According to r2SCAN+rVV10, C22H30CdCl2N10O6S2 (P-1) has a field gradient Vzz (Cd) of 2.21 ×10²¹ V/m², a field gradient's asymmetry (Cd) of 0.75, a field gradient Vzz (S) of 20.9 ×10²¹ V/m², a field gradient's asymmetry (S) of 0.18, a quadrupole coupling size (S) of 35.1 MHz and a highest NQR line (S) of 17.6 MHz.